DFT results

r2SCAN meta-GGA gives orthorhombic YNi2Ge (#62) a C_abs/V of a small sphere in water (400–700 nm) of 18 μm²/μm³ and a C_abs/V of a small sphere in water (700–1350 nm) of 4.0 μm²/μm³.
r2SCAN meta-GGA gives tetragonal Sc3Pd2Ag (#123) a C_abs/V of a small sphere in water (400–700 nm) of 31 μm²/μm³ and a C_abs/V of a small sphere in water (700–1350 nm) of 7.1 μm²/μm³.
r2SCAN meta-GGA gives MgNi10P3 (Fm-3m) a C_abs/V of a small sphere in water (400–700 nm) of 18 μm²/μm³ and a C_abs/V of a small sphere in water (700–1350 nm) of 4.4 μm²/μm³.
r2SCAN meta-GGA predicts that orthorhombic CaCuAl3 (#62) has a C_abs/V of a small sphere in water (400–700 nm) of 9.9 μm²/μm³ and a C_abs/V of a small sphere in water (700–1350 nm) of 4.4 μm²/μm³.
r2SCAN meta-GGA gives Hf3Si (Pm-3m) a C_abs/V of a small sphere in water (400–700 nm) of 15 μm²/μm³ and a C_abs/V of a small sphere in water (700–1350 nm) of 4.2 μm²/μm³.
r2SCAN meta-GGA gives monoclinic YCuGa (#12) a C_abs/V of a small sphere in water (400–700 nm) of 22 μm²/μm³ and a C_abs/V of a small sphere in water (700–1350 nm) of 5.9 μm²/μm³.
r2SCAN meta-GGA gives tetragonal Zr2RuIr3Si4 (#115) a C_abs/V of a small sphere in water (400–700 nm) of 12 μm²/μm³ and a C_abs/V of a small sphere in water (700–1350 nm) of 7.3 μm²/μm³.
r2SCAN meta-GGA predicts that beta-PbO2 (#136) has a C_abs/V of a small sphere in water (400–700 nm) of 7.7 μm²/μm³ and a C_abs/V of a small sphere in water (700–1350 nm) of 4.1 μm²/μm³.
r2SCAN meta-GGA predicts that Y2Pt3AuSi4 (P-4m2) has a C_abs/V of a small sphere in water (400–700 nm) of 19 μm²/μm³ and a C_abs/V of a small sphere in water (700–1350 nm) of 7.6 μm²/μm³.
r2SCAN meta-GGA gives monoclinic Y2Ru2Ge (#15) a C_abs/V of a small sphere in water (400–700 nm) of 12 μm²/μm³ and a C_abs/V of a small sphere in water (700–1350 nm) of 4.0 μm²/μm³.
r2SCAN meta-GGA predicts that In2Ga6Al (Cmmm) has a C_abs/V of a small sphere in water (400–700 nm) of 4.5 μm²/μm³ and a C_abs/V of a small sphere in water (700–1350 nm) of 1.4 μm²/μm³.
r2SCAN meta-GGA predicts that tetragonal Ca2Zn4SnGe3 (#115) has a C_abs/V of a small sphere in water (400–700 nm) of 9.7 μm²/μm³ and a C_abs/V of a small sphere in water (700–1350 nm) of 6.2 μm²/μm³.
r2SCAN meta-GGA predicts that tetragonal Ta4CuGe (#124) has a C_abs/V of a small sphere in water (400–700 nm) of 12 μm²/μm³ and a C_abs/V of a small sphere in water (700–1350 nm) of 4.7 μm²/μm³.
r2SCAN meta-GGA gives orthorhombic TiPd2Pt (#38) a C_abs/V of a small sphere in water (400–700 nm) of 7.6 μm²/μm³ and a C_abs/V of a small sphere in water (700–1350 nm) of 2.1 μm²/μm³.
r2SCAN meta-GGA predicts that Sr6In2N (Fm-3m) has a C_abs/V of a small sphere in water (400–700 nm) of 24 μm²/μm³ and a C_abs/V of a small sphere in water (700–1350 nm) of 6.0 μm²/μm³.
r2SCAN meta-GGA predicts that hexagonal DyCu3Ga2 (#191) has a C_abs/V of a small sphere in water (400–700 nm) of 21 μm²/μm³ and a C_abs/V of a small sphere in water (700–1350 nm) of 6.2 μm²/μm³.